First-principles data

With WC, we obtain for OsPt4Ni3 (I4/mmm) a calculated band gap of 0.00 eV.

Calculations on TiCrP (P$\bar{6}$2m) (+2.4% equibiaxial strain in (0001), other strain components zero) with LAK yield a calculated band gap of 0.00 eV.